First-principles data

When a surface Ga atom (bonded to 2 O and 2 F, and to Cl of the adsorbate; 1.2 Å below the adsorbate-free surface's top heavy atom; one of 2 alike) beside reacted SiMe3Cl (split into C3H9Si (on F) and Cl (on Ga)) on fluorinated β-Ga2O3(010) with 2.9 terminal F and 8.7 μ-F per nm² (0.73 nm⁻² coverage) is calculated with HSE06 ΔSCF on r2SCAN+rVV10 geometries (remark: its lab check passed, but had no case like this; the surface is metastable, as it has a lower form; its calibration, in a metal, may not carry over; other products may be lower), the binding energy Eb of the gallium 2p3/2 level with respect to the vacuum level of the surface without adsorbates (calibrated to one measured line) is 1125.69 eV. When a Ga atom (bonded to 3 C, and to N of the surface) of intact adsorbed GaMe3 on NH2/H-terminated AlN(10-10) (one NH2 on each top-layer Al, one H on each top-layer N) (1.08 nm⁻² coverage) is calculated with HSE06 ΔSCF on r2SCAN+rVV10 geometries (remark: its lab check passed, but had no case like this; its calibration, in a metal, may not carry over), the binding energy Eb of the gallium 2p3/2 level with respect to the vacuum level of the surface without adsorbates (calibrated to one measured line) is 1120.22 eV. We ran HSE06 ΔSCF on r2SCAN+rVV10 geometries on a Ga atom (in a molecule with no bond to the surface; bonded to 2 C) of intact adsorbed GaMe3 on bare β-Si3N4(10-10) (coverage 0.76 per nm²) (remark: its lab check passed, but had no case like this; partly dissociated, with a bond stretched by over 18%; its calibration, in a metal, may not carry over; at best metastable, as a reacted form is lower; less sure, as electrons probably drifted into a level that the hole pulls down; a charge-transfer final state, so the main line may lie higher) and found that its binding energy Eb of the gallium 2p3/2 level with respect to the vacuum level of the surface without adsorbates (calibrated to one measured line) is 1125.50 eV. We ran HSE06 ΔSCF on r2SCAN+rVV10 geometries on a Ga atom (in C2H6Ga; bonded to 2 C, and to Ge of the surface) of reacted GaMe3 (split into C2H6Ga (on Ge) and CH3 (on Si)) on bare Si0.5Ge0.5(100), with buckled dimers (p(2×2)) (coverage 0.82 per nm²) (remark: its lab check passed, but had no case like this; one random arrangement of the alloy; its calibration, in a metal, may not carry over; other products may be lower) and found that its binding energy Eb of the gallium 2p3/2 level with respect to the vacuum level of the surface without adsorbates (calibrated to one measured line) is 1122.06 eV. We ran RPBE ΔSCF on r2SCAN+rVV10 geometries on a Ga atom (in ClGa; bonded to Cl, and to 3 Rh of the surface) of reacted GaCl3 (split into ClGa (on Rh) and 2 × Cl (on Rh)) on clean Rh(111) surface (1.01 nm⁻² coverage) (remark: its lab check passed, but had no case like this; its calibration, in a metal, may not carry over; other products may be lower) and found that its EB(Ga 2p3/2) (EF = 0, calibrated to one experimental line) is 1116.41 eV. When a Ga atom (in CH3Ga; bonded to C, and to 3 Pt of the surface) of reacted GaMe3 (split into CH3Ga (on Pt) and 2 × CH3 (on Pt)) on bare Pt(111) (coverage 0.94 per nm²) is calculated with RPBE ΔSCF on r2SCAN+rVV10 geometries (remark: its lab check passed, but had no case like this; its calibration, in a metal, may not carry over; other products may be lower), the EB(Ga 2p3/2) (EF = 0, calibrated to one experimental line) is 1116.28 eV. We ran PBEsol ΔSCF on r2SCAN+rVV10 geometries on a surface Ga atom (bonded to 3 N, and to Cl of the adsorbate; 0.1 Å below the adsorbate-free surface's top heavy atom; one of 2 alike) beside reacted Si2Cl6 (split into Cl4Si2 (on Ga and N) and 2 × Cl (on Ga)) on pristine GaN(10-10) (1.01 nm⁻² coverage) (remark: its lab check passed, but had no case like this; its calibration, in a metal, may not carry over; other products may be lower) and found that its binding energy Eb of the gallium 2p3/2 level with respect to the vacuum level of the surface without adsorbates (calibrated to one measured line) is 1122.62 eV. We ran PBEsol ΔSCF on r2SCAN+rVV10 geometries on a Ga atom (bonded to 3 Br, and to O of the surface) of intact adsorbed GaBr3 on hydroxylated α-Al2O3(0001), with 15.3 bridging OH per nm² (coverage 0.73 per nm²) (remark: its lab check passed, but had no case like this; its calibration, in a metal, may not carry over) and found that its binding energy Eb of the gallium 2p3/2 level with respect to the vacuum level of the surface without adsorbates (calibrated to one measured line) is 1122.87 eV. When a surface Ga atom (bonded to 3 As, and to 2 O of the adsorbate; 2.1 Å below the adsorbate-free surface's top heavy atom) beside reacted O3 (split into O2 (on As and Ga) and O (on As and Ga)) on pristine In0.5Ga0.5As(110) (0.69 nm⁻² coverage) is calculated with PBEsol ΔSCF on r2SCAN+rVV10 geometries (remark: its lab check passed, but had no case like this; the alloy is an ordered stand-in; its calibration, in a metal, may not carry over; other products may be lower), the binding energy Eb of the gallium 2p3/2 level with respect to the vacuum level of the surface without adsorbates (calibrated to one measured line) is 1121.70 eV.